When Zn2Ta2O7 (space group C2/c, No. 15) is calculated with r2SCAN meta-GGA, the cohesive energy with spin-orbit coupling is 5.95 eV/atom.
When Nb2CoB2 (space group Cmmm, No. 65) is calculated with r2SCAN meta-GGA, the resistivity times mean free path along worst axis is 19.7 ×10⁻¹⁶ Ω m².
We ran r2SCAN meta-GGA on Zr3P (space group Pnma) and found that its energy of formation is -0.93 eV per atom.
We ran r2SCAN+rVV10 on Np2I8Br (space group P1, No. 1) and found that its band centre from the valence band top (filled shells, Br 4p) is -2.76 eV.
We ran r2SCAN+rVV10 on Rb3LiCe2S6 (space group C2/m, No. 12) and found that its energy of formation is -1.80 eV per atom.
When Sr3PdGe3 (space group C2/m, No. 12) is calculated with r2SCAN meta-GGA, the energy of formation is -0.73 eV per atom.
When Cs3PaCl7 (space group Cm) is calculated with r2SCAN+rVV10, the electron mass (at 12° from the normal to the ab plane) is 49 m_e.
We ran r2SCAN meta-GGA on Sr3Mg2Au4Ga2 (space group P-3m1) and found that its interband ε2 (0.5 eV) is 47, its interband ε2 (0.75 eV) is 32, its interband ε2 (1 eV) is 26, its interband ε2 (1.25 eV) is 22, its interband ε2 (1.5 eV) is 21 and its interband ε2 (2 eV) is 15.
When YMoGe3 (space group P63/mmc, No. 194) is calculated with r2SCAN meta-GGA, the unscreened plasma energy of free electrons is 2.94 eV, the least unscreened plasma energy over polarisations is 2.28 eV, the lowest plasmon is 17.59 eV, the sunlight absorbed by an opaque piece is 48 %, the daylight through a 10 nm film is 20 % and the width of hyperbolic range is 0.00 eV.
When Hf2NiP2 (space group P63/mmc, No. 194) is calculated with r2SCAN meta-GGA, the electrons per atom (filled shells, Hf 5d) is 3.2, the band centre from the Fermi level (filled shells, Hf 5d) is -3.71 eV, the electrons per atom (filled shells, Ni 3d) is 8.8, the band centre from the Fermi level (filled shells, Ni 3d) is -2.91 eV, the electrons per atom (filled shells, P 3p) is 3.8 and the band centre from the Fermi level (filled shells, P 3p) is -5.01 eV.
When BaAu2As2 (space group C2/m, No. 12) is calculated with r2SCAN meta-GGA, the absorption of a small sphere in water (400 to 700 nm) is 15 μm²/μm³ and the absorption of a small sphere in water (700 to 1350 nm) is 4.6 μm²/μm³.
When Zr2ZnGa2 (space group C2/m, No. 12) is calculated with r2SCAN meta-GGA, the resistivity times mean free path along worst axis is 23.7 ×10⁻¹⁶ Ω m².
We ran r2SCAN shifted to the HSE06 gap on BaBiAtO6 (space group P312, No. 149) and found that its onset of direct absorption at 1 per μm is 3.17 eV, its calculated onset above band gap is 0.24 eV, its onset of direct absorption at 10 per μm is 3.18 eV, its direct absorption at 589 nm is 0.00 per μm and its efficiency of an ideal solar cell 0.5 μm thick by direct absorption is 1.9 %.
When MgHf2Ga2 (space group P4/mbm, No. 127) is calculated with r2SCAN meta-GGA, the states at the Fermi level per eV per atom of its element (Hf 5d) is 0.61, the states at the Fermi level per eV per atom of its element (Ga 4s) is 0.004 and the states at the Fermi level per eV per atom of its element (Ga 4p) is 0.16.
We ran r2SCAN+rVV10 on Cs3NaCe3Te8 (space group R-3m, No. 166) and found that its electrons per atom (filled shells, Cs 5p) is 6.0, its band centre from the valence band top (filled shells, Cs 5p) is -8.63 eV, its electrons per atom (filled shells, Ce 5d) is 2.2, its electrons per atom (filled shells, Ce 4f) is 1.1, its band centre from the valence band top (filled shells, Ce 4f) is -0.70 eV and its electrons per atom (filled shells, Te 5s) is 1.7.
When LaIrCl (space group P-3m1, No. 164) is calculated with r2SCAN+rVV10, the states at Fermi level with spin-orbit coupling is 0.26 per eV per atom and the cohesive energy with spin-orbit coupling is 5.76 eV/atom.
We ran r2SCAN meta-GGA on BiCdNpO6 (space group P-31c) and found that its energy above hull is 103 meV/atom, its cohesive energy is 4.68 eV/atom, its density is 8.12 g/cm³ and its formation energy with spin-orbit coupling is -1.909 eV/atom.
We ran r2SCAN meta-GGA on orthorhombic Ag8SiS6 and found that its electron density of states mass is 0.24 m_e, its effective density of conduction states at 300 K is 3e+18 per cm³, its distance to the next conduction band is 0.91 eV, its hole mass is 2.6 m_e, its hole density of states mass is 2.5 m_e and its effective density of valence states at 300 K is 1e+20 per cm³.
When ScMg4Hf (space group P4/mmm, No. 123) is calculated with r2SCAN meta-GGA, the volume is 22.3 Å³ per atom.
When Sr8Bi4OF2 (space group I4/mmm, No. 139) is calculated with r2SCAN+rVV10, the electrons per atom (filled shells, F 2p) is 5.8 and the band centre from the valence band top (filled shells, F 2p) is -7.19 eV.
We ran r2SCAN+U+rVV10 on RbTl2MnCl5 (space group I4/mcm, No. 140) and found that its Neel temperature is 4.1 K, its mean field temperature is 5.8 K, its Curie Weiss temperature is -5.8 K, its magnon bandwidth is 0.59 meV and its fastest magnon speed is 0.33 km/s.
When Au-197 Mossbauer data on SrCaAuSb (space group F-43m, No. 216) is calculated with r2SCAN+rVV10, the quadrupole splitting (Au) is 0.00 mm/s.
When C12H19NOZn (space group P-1) is calculated with r2SCAN+rVV10, the energy above hull is 121 meV/atom, the cohesive energy is 4.47 eV/atom and the density is 1.49 g/cm³.
We ran r2SCAN+U on KFe(CO3)2 (space group R-3) and found that its energy of formation is -1.75 eV per atom.